Calculated properties

When B2 Cr1 Nb3 Si1 W1 (Fmm2, no. 42) is calculated with LDA, the average volume per atom is 12.5 Å³ per atom.

When the (100) Mg1 O4 W1 surface (P-43m, no. 215) is calculated with r²SCAN (remark: may be polar), the E_surf is 2.96 J m-2.

When the (001) C1 Mo1 surface (I4_1md, no. 109) is calculated with LDA, the E_surf is 3.28 J m-2.

When Ge (P2/m, no. 10) is calculated with HSE, the calculated VBM–CBM gap is 0.00 eV.